Calculated properties

- CaCd2 (space group Imma), r2SCAN structure, axes a < b < c: r2SCAN + SOC + Boltzmann transport with a constant mean free path (remark: the same calculation in r2SCAN missed its lab check) apparent Hall density at T = 295 K based on the magnitude of the average RH 36.4 ×10²² cm⁻³, Hall mobility at 295 K normalized to a 1 nm mean free path 0.112 cm²/(V s)
- RbAu3Ga2 (space group Pnma), r2SCAN structure, axes b < c < a: r2SCAN + SOC + Boltzmann transport with a constant mean free path (remark: the same calculation in r2SCAN missed its lab check; so anisotropic that a polycrystal's value can lie far from the mean) apparent Hall density at T = 295 K based on the magnitude of the average RH 0.920 ×10²² cm⁻³, Hall mobility at 295 K normalized to a 1 nm mean free path 2.08 cm²/(V s)
- Ti3O (space group P312, No. 149), r2SCAN-relaxed structure: HSE06 + Boltzmann transport with a constant mean free path (remark: the same calculation in r2SCAN missed its lab check) apparent Hall density at T = 295 K based on the magnitude of the average RH 1.14 ×10²² cm⁻³, Hall mobility at 295 K normalized to a 1 nm mean free path 1.48 cm²/(V s)
- Pd7Ga3 (space group C2/m, No. 12), structure optimized with r2SCAN, axes chosen so that a > c > b: r2SCAN + Boltzmann transport with a constant mean free path (remark: this method missed its lab check; the bands' parts of the mean Hall coefficient nearly cancel, so unequal scattering could change even its sign; so anisotropic that a polycrystal's value can lie far from the mean) apparent Hall density at T = 295 K based on the magnitude of the average RH 13.0 ×10²² cm⁻³, Hall mobility at 295 K normalized to a 1 nm mean free path 0.251 cm²/(V s)
- HfCoP (space group Pnma, No. 62), r2SCAN-optimized geometry with lattice parameters b < a < c: HSE06 + Boltzmann transport with a constant mean free path (remark: the same calculation in r2SCAN missed its lab check; its Fermi surface is small, so slight doping could change this greatly) apparent Hall density at T = 295 K based on the magnitude of the average RH 0.166 ×10²² cm⁻³, Hall mobility at 295 K normalized to a 1 nm mean free path 1.96 cm²/(V s)
- Ni2B (space group I4/mcm), r2SCAN structure: HSE06 + Boltzmann transport with a constant mean free path (remark: the same calculation in r2SCAN missed its lab check) apparent Hall density at T = 295 K based on the magnitude of the average RH 20.8 ×10²² cm⁻³, Hall mobility at 295 K normalized to a 1 nm mean free path 0.389 cm²/(V s)
- Cu5Sn2Te7 (space group C2, No. 5), structure optimized with r2SCAN, axes chosen so that a > c > b: r2SCAN + Boltzmann transport with a constant mean free path (remark: this method missed its lab check; without dispersion, so weakly bound layers or chains may lie too far apart) apparent Hall density at T = 295 K based on the magnitude of the average RH 0.387 ×10²² cm⁻³, Hall mobility at 295 K normalized to a 1 nm mean free path 3.70 cm²/(V s)
- HfGa (space group Pbcm, No. 57), DFT structure at the r2SCAN level, a axis longest and c shortest: LAK + Boltzmann transport with a constant mean free path (remark: the same calculation in r2SCAN missed its lab check; so anisotropic that a polycrystal's value can lie far from the mean) apparent Hall density at T = 295 K based on the magnitude of the average RH 1.30 ×10²² cm⁻³, Hall mobility at 295 K normalized to a 1 nm mean free path 1.65 cm²/(V s)